Computed values

Compound & Symmetry & Method & Static permittivity \\
\hline
LuSF & Cmcm & PBEsol & 23.7 \\